Within DD-r2SCANH, gamma-YDS is found to have a theoretical largest energy gap near the Fermi level of 8.458 eV and a theoretical occupied-unoccupied gap of 8.458 eV.